Calculated properties

Compound, Symmetry, System, Theory, Density of states within about 0.4 eV of the Fermi level [states/eV per atom]
BiLa₂O₂, I4/mmm, -, optB86b-vdW, 0.166
CuAuRh₂Mg₄, R-3m, "magnesium-site indium (14-fold site), 1 out of 16", DFT (PBEsol), 0.389